Tl3MoO3F3 (R3) was studied in r2SCAN meta-GGA, where its hole effective mass in the ab plane equals 3.7 m_0 and its hole eff. mass (c direction) equals 2.3 m_0. WPt12Ga3 (P4/mmm) was studied in r2SCAN meta-GGA (remark: metallic, and in good metals electrons carry most of the heat), where its B/G ratio equals 2.93, its longitudinal sound velocity equals 4.32 km s⁻¹, its transverse speed of sound equals 2.10 km s⁻¹, its average sound speed v_avg equals 2.35 km s⁻¹, its Debye temperature T_D equals 284 K and its minimum lattice thermal conductivity κ_min equals 0.78 W/m·K.